DFT results

Q: What does LC-ωPBE-D3(BJ)/SMD//B3LYP-D4 give for H$_3$O⁺-assisted hydrolysis of Si(OSiH$_3$)(CH$_3$)$_2$–OSiH$_3$ (a cluster mimicking low-k organosilica) at the Si–O bond in water (3 further explicit waters, etchant at 1 mol/L, associative path) (remark: this method missed its lab check; probably too high, as the hydronium must stay beside the bond)?
A: The Δ‡G at 25 °C (greatest increase from the reactants or any preceding local minimum) is 88.2 kJ/mol and the log10 of the pseudo-first-order Eyring rate constant per bond in s⁻¹ at 25 °C and 1 mol/L etchant is -2.7.

Q: What does PBE0-D3(BJ)/SMD//B3LYP-D4 give for the aqueous cleavage of the Si-As bond of SiH2(OH)-AsH2 (a cluster model of arsenic-doped silicon) by F⁻ (3 further explicit waters, etchant at 1 mol/L, associative path) (remark: this method missed its lab check)?
A: The Δ‡G at 25 °C (greatest increase from the reactants or any preceding local minimum) is 48.5 kJ/mol and the log10 of the pseudo-first-order Eyring rate constant per bond in s⁻¹ at 25 °C and 1 mol/L etchant is 4.3.

Q: What does r2SCAN-D4/SMD//B3LYP-D4 give for the cleavage of the Ge–O bond by aqueous OH⁻ in the Ge(OH)$_2$F-OGe(OH)$_3$ cluster model of GeO$_2$ (3 further explicit waters, etchant at 1 mol/L, associative path) (remark: this method missed its lab check)?
A: The Δ‡G at 25 °C (greatest increase from the reactants or any preceding local minimum) is 51.4 kJ/mol and the log10 of the pseudo-first-order Eyring rate constant per bond in s⁻¹ at 25 °C and 1 mol/L etchant is 3.8.

Q: What does PBE0-D3(BJ)/SMD//B3LYP-D4 give for the reaction of H$_3$O⁺(aq) with the ZrO$_2$ model cluster Zr(OH)$_3$-OZr(OH)$_3$ that hydrolyzes the Zr–O bond (3 further explicit waters, etchant at 1 mol/L, hydrolysis) (remark: this method missed its lab check; the metal has fewer neighbors than in many solids, so may react far more easily than its film; the metal may hold too few waters; ωB97M-V's barriers on metals are below measured ones; forms with a further bridge, which can be much lower, were left out)?
A: The Δ‡G at 25 °C (greatest increase from the reactants or any preceding local minimum) is 45.8 kJ/mol and the log10 of the pseudo-first-order Eyring rate constant per bond in s⁻¹ at 25 °C and 1 mol/L etchant is 4.8.

Q: What does ωB97M-V/C-PCM//B3LYP-D4 give for H$_3$PO$_4$-mediated Si–N bond cleavage in the Si(NH$_2$)$_2$(OH)-N(SiH$_3$)$_2$ cluster model of SiN_x in water (3 further explicit waters, etchant at 1 mol/L, associative path) (remark: this method missed its lab check; probably overstates the barrier, as another protonated group would leave first; ωB97M-V's Si-N barriers are far below those from measured etch rates)?
A: The Gibbs free energy barrier at 25 °C (largest rise from the reactants or any preceding minimum, including off-path minima) is 50.0 kJ/mol and the log10 of the pseudo-first-order Eyring rate constant per bond in s⁻¹ at 25 °C and 1 mol/L etchant is 4.0.

Q: What does ωB97M-V/C-PCM//B3LYP-D4 give for the aqueous cleavage of the Si-C bond of Si(CH3)3-CH3 (a cluster model of a low-k organosilicate) by water (3 further explicit waters, in pure water, dissociative path) (remark: this method missed its lab check)?
A: The Δ‡G at 25 °C (greatest increase from the reactants or any preceding local minimum) is 232.7 kJ/mol and the log10 k (Eyring, per bond, k in s⁻¹, 25 °C, pure water) is -28.0.

Task: estimate the r2SCAN-D4/SMD//B3LYP-D4 result for the aqueous cleavage of the Si-O bond of Si(OPO(OH)2)(OSiH3)2-OSiH3 (a cluster model of SiO2) by H3PO4 (3 further explicit waters, etchant at 1 mol/L, associative path) (remark: this method missed its lab check).
Answer: Δ‡G at 25 °C (greatest increase from the reactants or any preceding local minimum) 49.8 kJ/mol and log10 of the pseudo-first-order Eyring rate constant per bond in s⁻¹ at 25 °C and 1 mol/L etchant 4.1

Task: estimate the r2SCAN-D4/SMD//B3LYP-D4 result for H$_3$PO$_4$-induced Si–Si bond scission in the silicon model cluster SiH$_2$(SiH$_3$)–SiH$_3$ in the aqueous phase (3 further explicit waters, etchant at 1 mol/L, direct path with no adduct) (remark: this method missed its lab check).
Answer: Δ‡G at 25 °C (greatest increase from the reactants or any preceding local minimum) 130.1 kJ/mol and log10 of the pseudo-first-order Eyring rate constant per bond in s⁻¹ at 25 °C and 1 mol/L etchant -10.0

Task: estimate the LC-ωPBE-D3(BJ)/SMD//B3LYP-D4 result for Ga–As hydrolysis (cluster: Ga(OH)$_2$(H$_2$O)-AsH$_2$, model for: GaAs, reagent and solvent: water) (4 further explicit waters, in pure water, hydrolysis) (remark: this method missed its lab check; the metal has fewer neighbors than in many solids, so may react far more easily than its film; the metal may hold too few waters; ωB97M-V's barriers on metals are below measured ones).
Answer: Δ‡G at 25 °C (greatest increase from the reactants or any preceding local minimum) 66.6 kJ/mol and log10 k (Eyring, per bond, k in s⁻¹, 25 °C, pure water) 1.1

Q: What does ωB97M-V/SMD//B3LYP-D4 give for the reaction of aqueous HF$_2$⁻ with Si(SiH$_3$)$_3$-Cl (a cluster model of Si after halogen etching) that breaks the Si-Cl bond (3 further explicit waters, etchant at 1 mol/L, an alternative to the lowest path found, associative path) (remark: this method missed its lab check; rough, as a constrained structure stands in for a saddle)?
A: The Δ‡G at 25 °C (greatest increase from the reactants or any preceding local minimum) is 68.8 kJ/mol.

Task: estimate the PBE0-D3(BJ)/SMD//B3LYP-D4 result for the Si–N bond-breaking reaction of Si(NH$_2$)$_3$-N(SiH$_3$)$_2$ (a cluster representing silicon nitride) with HF and H$_3$PO$_4$ in water (3 further explicit waters, etchant at 1 mol/L, its parts already together, associative path) (remark: this method missed its lab check; probably overstates the barrier, as another protonated group would leave first; ωB97M-V's Si-N barriers are far below those from measured etch rates).
Answer: Gibbs free energy barrier at 25 °C (largest rise from the reactants or any preceding minimum, including off-path minima) 123.8 kJ/mol and decadic logarithm of the Eyring–Polanyi rate per bond in s⁻¹ at 25 °C with the pre-formed etchant complex at 1 mol dm⁻³ -8.9

Q: What does PBE0-D3(BJ)/SMD//B3LYP-D4 give for the breaking of the silicon-silicon bond in Si(SiH$_3$)$_3$-SiH$_3$ (a molecular model of silicon) by the HF$_2$⁻ ion in water (3 further explicit waters, etchant at 1 mol/L, associative path) (remark: this method missed its lab check)?
A: The Δ‡G at 25 °C (greatest increase from the reactants or any preceding local minimum) is 144.8 kJ/mol and the log10 of the pseudo-first-order Eyring rate constant per bond in s⁻¹ at 25 °C and 1 mol/L etchant is -12.6.

Task: estimate the ωB97M-V/C-PCM//B3LYP-D4 result for Si–O hydrolysis (cluster: SiF$_3$-OSi(OH)$_2$F, model for: SiO$_2$, reagent and solvent: water) (3 further explicit waters, in pure water, associative path) (remark: this method missed its lab check).
Answer: Δ‡G at 25 °C (greatest increase from the reactants or any preceding local minimum) 29.0 kJ/mol and log10 k (Eyring, per bond, k in s⁻¹, 25 °C, pure water) 7.7

Q: What does ωB97M-V/SMD//B3LYP-D4 give for the aqueous cleavage of the In-O bond of InF2(H2O)-OIn(OH)2(H2O) (a cluster model of In2O3) by HF2⁻ (3 further explicit waters, etchant at 1 mol/L, a path on which the metal first binds the new group) (remark: this method missed its lab check; the metal has fewer neighbors than in many solids, so may react far more easily than its film; the metal may hold too few waters; ωB97M-V's barriers on metals are below measured ones; forms with a further bridge, which can be much lower, were left out)?
A: The Δ‡G at 25 °C (greatest increase from the reactants or any preceding local minimum) is 50.5 kJ/mol and the log10 of the pseudo-first-order Eyring rate constant per bond in s⁻¹ at 25 °C and 1 mol/L etchant is 4.0.

Q: What does r2SCAN-D4/SMD//B3LYP-D4 give for the Si–O bond-breaking reaction in the etching of SiO$_2$ by aqueous OH⁻ with N(CH$_3$)$_4$⁺, modeled by the Si(OH)F$_2$-OSiH$_3$ cluster (3 further explicit waters, etchant at 1 mol/L, its parts already together, an alternative to the lowest path found, associative path) (remark: this method missed its lab check)?
A: The Δ‡G at 25 °C (greatest increase from the reactants or any preceding local minimum) is 49.7 kJ/mol.

Q: What does ωB97M-V/SMD//B3LYP-D4 give for the aqueous cleavage of the Si-O bond of Si(OH)3-OB(OH)2 (a cluster model of borosilicate glass) by HF with H3O⁺ (3 further explicit waters, etchant at 1 mol/L, its parts already together, an alternative to the lowest path found, associative path) (remark: this method missed its lab check)?
A: The Δ‡G at 25 °C (greatest increase from the reactants or any preceding local minimum) is 58.5 kJ/mol.